Computed values

Formula & Space group & System & Theory & Remark & Result \\
\hline
AlSb (F-43m) with O on 3.12% of the Sb sites (5.4×10²⁰ cm⁻³) & - & periodic array of neutral dopants, at the undoped r2SCAN+rVV10 lattice, site symmetry 3m, no spin-orbit coupling & LAK on r²SCAN geometries & not checked against measurements & Ω$_{cell}$ × rms electron–dopant matrix element M$_{kk}$′ for k and k′ 1.02 Å⁻¹ apart at 0.02 eV from the band edge 89 eV Å³ \\
V_N near the Si$_3$N$_4$/GaN(1$\bar{1}$00) interface & - & within amorphous Si$_3$N$_4$ at 5.2 Å from interface 2, bonded neighbors of site: 3 Si, E$_F$ − E$_V$(GaN) = 0, vs. molecular N$_2$ & HSE06 hybrid DFT & one site in one model; not checked against measurements & E$_f$ (q = +1) -0.87 eV; E$_f$ (q = 0) 3.05 eV; E$_f$ (q = -1) 6.89 eV \\
hafnium oxide & Pca2$_1$ & point defect Ce$_{Hf}$, atoms exchanged with reservoirs of the pure elements & HSE06 hybrid DFT & a hybrid suits this metal reservoir poorly; not checked against measurements & E$_{form}$ (E$_F$ at midgap) 0.42 eV; most stable charge state with the Fermi level at midgap 0.00 e; defect formation energy of the 0 charge state for E$_F$ at the valence band edge 0.42 eV; defect formation energy of the -1 charge state for E$_F$ at the valence band edge 3.96 eV; defect formation energy of the -2 charge state for E$_F$ at the valence band edge 9.90 eV \\
the reaction Si2H6* → SiH3SiH2* + H* on Si-terminated CoSi2(111) precovered with 2.7 (Cp) per nm² & - & 1.49 nm² cell & rev-vdW-DF2 & not checked against measurements; the layer rearranges into a higher form than its reference, and a lower one may exist; the search may have missed a lower arrangement of the layer & reaction energy with each species adsorbed separately -0.57 eV \\
clean aluminum (111) surface & - & ordered monolayer of the carboxylic acid C12H24O3 (R-COOH → RCOO* + ½ H2, R = 11-hydroxyundecyl), grafting density 4.15 molecules/nm², 2 per simulation cell & r²SCAN+rVV10 on rev-vdW-DF2 geometries & not checked against measurements; a thicker slab binds a little more weakly & average reaction energy per adsorbate (uncoated surface and gas as reference, negative = favourable) -2.68 eV \\
a-InGaZnO (In:Ga:Zn = 1:2:1) & - & Zn atom (bonded to 5 O; to 6 O without the defect; 2.65 Å from the defect) at an O vacancy (charge 0; the missing O was bonded to 2 Ga and 1 Zn; nearest metals Ga at 1.6 Å, Ga at 1.9 Å, Zn at 2.6 Å, Ga at 3.0 Å and Ga at 3.1 Å) & r2SCAN meta-GGA & such values missed their lab check; a learned potential made the glass & zinc-67 quadrupolar coupling C_Q -16.1 MHz; electric field gradient asymmetry parameter 0.27 \\
low quartz (silica) & - & nearest-neighbor Mg$_{Si}$–Mg$_{Si}$ pair, ground-state structure at each charge state q & r2SCAN meta-GGA & depends on the cell's size; not checked against measurements & lowest eigenvalue of the elastic dipole tensor in charge state 0 (positive for lattice expansion) -3.4 eV; median of the three elastic dipole tensor eigenvalues for the defect with charge 0 (positive when the crystal tends to expand) 5.5 eV; maximum eigenvalue of the elastic dipole tensor P$_{ij}$ for q = 0 (positive = expansive) 11.4 eV \\
ZrSiO4 & I41/amd & N on O's site next to N on O's site, charge +1, spin 1/2, about C1 symmetry, nucleus: Si with 3 O at 1.62 Å and 1 N at 1.77 Å, 2.57 Å from the atom with the most spin & r²SCAN on HSE06 geometries & a lower, rearranged state exists & spin density integrated over the atom's Voronoi cell 0.027 electrons \\
elementary step Ru(acac)2(CO)$_2$* → Ru(CH$_3$C(O)CHC(CH$_2$)O)(acac)(CO)$_2$* + H* on Ru(0001) with 13.2 Al nm⁻² preadsorbed & - & 1.59 nm² cell, acac: acetylacetonate & rev-vdW-DF2 & the surface itself rearranges; the search may have missed a lower arrangement of the layer & ΔE$_{ZPE}$‡ for the forward reaction -0.17 eV \\
monoclinic zirconia & - & nearest-neighbor Hf$_{Zr}$–Si$_{Zr}$ pair, charge -1, C1 symmetry, atom: the defect's Si, with 3 O as neighbours & r2SCAN meta-GGA & - & on-site IFC along the stiffest principal axis (rest of the lattice fixed) 34.2 eV/Å²; on-site force constant along the intermediate principal axis (all other atoms fixed) 25.7 eV/Å²; on-site force constant along the softest direction (all other atoms fixed) 20.6 eV/Å² \\
a-GaZnO (Ga:Zn = 5:1) & - & O atom (bonded to 3 Ga; 2.78 Å from the defect) at an O vacancy holding one H (charge +1; as H on metal; the missing O was bonded to 2 Ga and 1 Zn; nearest metals Ga at 2.0 Å, Ga at 2.0 Å, Zn at 2.6 Å, Ga at 3.1 Å and Ga at 3.3 Å) & r2SCAN meta-GGA & such values missed their lab check; a learned potential made the glass & oxygen-17 quadrupolar coupling C_Q 4.99 MHz; electric field gradient asymmetry parameter 0.88 \\
reaction 5/2 HfSi(s) + SiHCl3(g) → 7/4 HfSi2(s) + 3/4 HfCl4(g) + 1/2 H2(g) & - & - & optB88-vdW//rev-vdW-DF2 & this method missed its lab check, putting depositions too far uphill & reaction energy (electronic) -0.93 eV; ΔG at 200 °C with each gas at 1 bar -1.14 eV; ΔG at 300 °C with each gas at 1 bar -1.17 eV; ΔG at 400 °C with each gas at 1 bar -1.21 eV \\
CH$_3$CH(CH$_2$)CH$_3$(ads) on Al$_3$Ta(110) with Al termination and a precoverage of 17.2 Al/nm² & - & periodic surface cell of 1.4 square nanometres & RPBE//rev-vdW-DF2 & the same calculation in rev-vdW-DF2 missed its lab check on clean surfaces; the surface itself rearranges & formation energy w.r.t. CH$_4$(g) + H$_2$(g) 3.36 eV; change in adsorption energy relative to the clean surface (positive = weaker binding) 0.24 eV \\
aqueous Ge-Si scission with HF as the etching species (Ge(SiH$_3$)(OH)$_2$-SiH$_3$ cluster for SiGe) & - & 6 added explicit waters, c(etchant) = 1 mol/L, direct no-adduct path instead of the lowest path located & LC-ωPBE-D3(BJ)/SMD//B3LYP-D4 & this method missed its lab check; ωB97M-V's barriers for Ge and SiGe are far above those from measured etch rates & Gibbs energy of activation at 25 °C taken as the largest increase from the reactants or any preceding minimum 164.8 kJ/mol \\
zincblende AlN with 16.7% Fe cation substitution & - & zero stress, one Al$_{40}$Fe$_8$N$_{48}$ special quasirandom structure (SQS) & r²SCAN+rVV10 & not checked against measurements; an electronic state is unsure & unit-cell parameter a 4.395 Å \\
tantalum nitride & P$\bar{6}$2m & vacancy-mediated migration of vanadium, occupying the Ta lattice site, associated with a missing Ta atom & optB86b-vdW on r²SCAN geometries & the same calculation in r2SCAN missed its lab check; may not be converged with the cell's size & extrinsic diffusion activation energy (fixed vacancy concentration) 3.89 eV \\
rutile SnO2 & P42/mnm & In on Sn's site next to In on Sn's site, charge -1, spin 1/2, about Cs symmetry, nucleus: Sn with 6 O at 2.03 to 2.07 Å, 4.68 Å from the atom with the most spin & DD-PBE0 on HSE06 geometries & - & spin density integrated over the atom's Voronoi cell -0.001 electrons \\
TiAl3 & I4/mmm & Bi migration by the vacancy mechanism, on Al's site, paired with a vacancy of Al & optB86b-vdW on r²SCAN geometries & not checked against measurements & E$_b$(solute–vacancy), with E$_b$ > 0 for attraction 0.47 eV \\
gaseous Cu(C2H4) & - & name: (ethylene)copper & G0W0@ωB97X-D3(BJ)//ωB97X-D3(BJ) & not checked against measurements & binding energy of the occupied level numbered 7 from the HOMO, degenerate sets counted once 13.9 eV; binding energy of the occupied level numbered 8 from the HOMO, degenerate sets counted once 15.6 eV; binding energy of the occupied level numbered 9 from the HOMO, degenerate sets counted once 17.1 eV; binding energy of the occupied level numbered 10 from the HOMO, degenerate sets counted once 20.4 eV; binding energy of the occupied level numbered 11 from the HOMO, degenerate sets counted once 25.4 eV \\
aqueous [MoO(C6H4O2)(C6H5O2)2] & - & distorted octahedral, singlet, ligand bound by 4 phenolic O and 1 phenolic OH, protonated at coordinated phenolic O and phenolic O; ligand, in any protonation state: catecholate & ωB97M-V/SMD//B3LYP-D4 with no outer waters & - & lowest Wiberg bond order from Mo to the ligand's phenolic O 0.68; highest Wiberg bond order from Mo to the ligand's phenolic O 0.80; Wiberg bond order from Mo to the ligand's phenolic OH 0.15; WBI(Mo–O$_{oxo}$) 1.83 \\
(0001)-oriented wurtzite Ga$_{0.67}$Sc$_{0.33}$N between short-circuited carbon-terminated TiC(111) electrodes & - & 8-cation-layer film, minority cations ordered in zigzag chains, rocksalt TiC electrodes strained to the film lattice, monodomain & PBEsol on r²SCAN+rVV10 geometries & not checked against measurements; the electrode is strained by up to 6.3%; an electrode reconstructed; an interface reacted & normal component of the electric field within the film (negative if directed against the polarisation) 0.7 MV/cm \\
NF$_3$ on Cl-terminated Si(111), all top-layer Si dangling bonds capped by Cl & - & adsorbed without dissociation, 0.87/nm² & r²SCAN+rVV10 & - & shortest nonbonded F···Cl distance between adsorbate F and surface Cl 3.36 Å; largest-magnitude change in F-N bond length on adsorption (signed) 0.001 Å \\
decomposition of SiI$_3$N(CH$_3$)$_2$* to N(CH$_3$)$_2$* + SiI$_3$* on the Si-terminated (10$\bar{1}$1) facet of hexagonal-phase MoSi$_2$ & - & - & r²SCAN+rVV10//rev-vdW-DF2 & not checked against measurements; the surface itself rearranges; an adsorbate has partly split & reaction energy with each species adsorbed separately -1.39 eV \\
aqueous [Cd(C2H8N2)2(H2O)2]²⁺ & - & distorted octahedral, singlet, ligand bound by 4 amine N; ligand, in any protonation state: ethylenediamine & B3LYP-D4/C-PCM with no outer waters & - & harmonic wavenumber of the highest-frequency mode 3839 1/cm \\